Calculated properties

formula, space group, theory, average distance d_avg from P to the 8 nearest atoms [Å]
Li5PCl2, P2/m, GGA-PBE, 2.459